Simulation summary

Crystal  Symmetry  System  Method  Remark  Effective mass of electrons [m₀]  measured
Pb5GeO8  P-1  -1% biaxial strain in the (001) plane  r²SCAN+rVV10  doubtful  1.08  -
LuScO3  R3m  -  GGA-PBEsol  -  0.90  -
InSbSSe2  P3m1  -  LDA  -  0.17  -
AsFCl2  Cm  at 2 GPa  optB88-vdW  -  0.76  -
Pb2Mg2SSe3  P4mm, tetragonal  P = 3 GPa  WC  doubtful  0.24  -
K2CaI4 (potassium calcium iodide)  I4/mmm, tetragonal  -  r²SCAN  -  0.62  -
Sr2CaB2Se6  C2/m, monoclinic  at the lattice parameters of Ba2CaB2Se6  LDA  -  0.86  -
PbZrO3  Amm2  -  GGA-PBEsol  -  0.34  -
hexagonal CdTe  -  -  mTASK  -  0.13  CdTe (zincblende, F-43m): electron mass 0.11 m_e (300 K)
Pb2SSe  -  2D sheet, biaxially strained in plane by +1.6%  LDA  -  0.14  -
C10H12P2O4  P-1, triclinic  P = 1 GPa  SOGGA11  -  2.09  -
Sc2Si4O11  P-1, triclinic  uniaxially strained by +1.6% along [100]  r²SCAN+rVV10  -  1.41  -